Computed values

* rutile SnO2 (P42/mnm), Cd on Sn's site, net spin 3 μB at charge +1 and 2 μB at charge 0, in a metastable form at charge 0: HISS (remark: such values missed their lab check) vertical emission energy for radiative electron capture at charge state +1 2.50 eV, vertical electron photoionization energy of the defect in charge state 0 3.90 eV, vertical optical emission energy, defect to valence band, charge 0 before capture 0.15 eV, E$_{opt}$ (vertical), hole photoionization to the valence band from charge +1 1.55 eV
* β-gallium(III) oxide (C2/m), Ga-site K, Ga site type: 6 × O at mean 2.00 Å, spin polarization 1 μB at q = -1 and 0 μB at q = -2: HISS (remark: one charge is never the lowest (negative U); such values missed their lab check) vertical emission energy for radiative electron capture at charge state -1 1.76 eV, vertical electron photoionization energy of the defect in charge state -2 4.48 eV
* cubic diamond (carbon), Mg substitutional, spin magnetic moments of 2 and 1 μB in charge states 0 and -1, respectively: DD-r2SCAN (remark: such values missed their lab check) vertical emission energy for radiative electron capture at charge state 0 3.19 eV, vertical electron photoionization energy of the defect in charge state -1 3.50 eV, vertical optical emission energy, defect to valence band, charge -1 before capture 2.09 eV, E$_{opt}$ (vertical), hole photoionization to the valence band from charge 0 2.40 eV
* monoclinic hafnia, Sc-vacancy pair (Sc$_{\mathrm{Hf}}$–v$_{\mathrm{O}}$), O site with 3 Hf ligands, mean bond length 2.08 Å, net spin moment 1 μB when the charge is 0 and 0 μB when it is -1, metastable geometry at charge -1: HISS (remark: the host also self-traps holes; such values missed their lab check) vertical optical emission energy, defect to valence band, charge -1 before capture 4.18 eV, E$_{opt}$ (vertical), hole photoionization to the valence band from charge 0 6.27 eV
* α-aluminum oxide, Ni interstitial, spin magnetic moments of 2 and 1 μB in charge states +2 and +1, respectively: DD-r2SCAN (remark: such values missed their lab check) vertical emission energy for radiative electron capture at charge state +2 2.53 eV, vertical electron photoionization energy of the defect in charge state +1 5.71 eV, vertical optical emission energy, defect to valence band, charge +1 before capture 4.44 eV, E$_{opt}$ (vertical), hole photoionization to the valence band from charge +2 7.62 eV
* gallium nitride (GaN), In-N pair (In$_{\mathrm{Ga}}$–N$_{\mathrm{i}}$), spin magnetic moments of 1 and 2 μB in charge states +2 and +1, respectively: HSE06 (remark: the pair isn't bound at some charges; such energies were too low in their lab check) vertical emission energy for radiative electron capture at charge state +2 1.75 eV, E$_{opt}$ (vertical), hole photoionization to the valence band from charge +2 1.46 eV
* magnesium oxide (MgO), Mg-site Hf, spin magnetic moments of 0 and 1 μB in charge states +2 and +1, respectively: HISS (remark: such values missed their lab check) vertical emission energy for radiative electron capture at charge state +2 0.25 eV, vertical electron photoionization energy of the defect in charge state +1 2.98 eV, vertical optical emission energy, defect to valence band, charge +1 before capture 4.83 eV, E$_{opt}$ (vertical), hole photoionization to the valence band from charge +2 7.56 eV
* 4H-silicon carbide (P6$_3$mc), Si-F pair (Si$_{\mathrm{C}}$–F$_{\mathrm{i}}$), at the k site of the C sublattice, magnetization 1 μB (charge state +2) and 0 μB (charge state +1), metastable geometry in charge state +1: HISS (remark: one charge is never the lowest (negative U); such values missed their lab check) vertical emission energy for radiative electron capture at charge state +2 2.30 eV, E$_{opt}$ (vertical), hole photoionization to the valence band from charge +2 1.39 eV
* silicon (Si), Au-Cr pair (Au$_{\mathrm{Si}}$–Cr$_{\mathrm{i}}$), spin magnetic moments of 3 and 4 μB in charge states 0 and -1, respectively: HISS (remark: such values missed their lab check) vertical emission energy for radiative electron capture at charge state 0 0.12 eV, vertical electron photoionization energy of the defect in charge state -1 0.35 eV, vertical optical emission energy, defect to valence band, charge -1 before capture 1.08 eV, E$_{opt}$ (vertical), hole photoionization to the valence band from charge 0 1.30 eV
* rutile TiO2 (P42/mnm), vacancy of Ti, net spin 1 μB at charge -1 and 0 μB at charge -2, in a metastable form at charge -2: HSE06 (remark: one charge is never the lowest (negative U); depends on the cell's size; the host also self-traps holes; such energies were too low in their lab check) vertical optical emission energy, defect to valence band, charge -2 before capture 0.15 eV, E$_{opt}$ (vertical), hole photoionization to the valence band from charge -1 3.26 eV